Simulation summary

r2SCAN on r2SCAN+rVV10 geometries run on free-standing wurtzite (P6_3mc) GaN(10-10) slab with 6 cation layers, p(2×1), clean surfaces, 1 Al on Ga sites per 33 Å², dopants in the central layers (remark: not checked against measurements) finished: solution energy (taking up wurtzite AlN and giving off wurtzite GaN) = 0.027 eV per Al, absolute difference in vacuum-level step between the doped and undoped films = 0.01 eV
r2SCAN+rVV10 run on polar o-phase (Pca21) HfO2 (111) film with 6 layers of metal ions and vacuum on both sides, polar axis c, with 1 × (OH⁻ added on the positive face and H⁺ added on the negative face), doped with 1 Al for Hf and 1 interstitial H per 45 Å² cell, dopants in the middle layers (remark: not checked against measurements) finished: reaction energy for Al doping that consumes corundum and H2O and yields monoclinic HfO2 = 1.036 eV per Al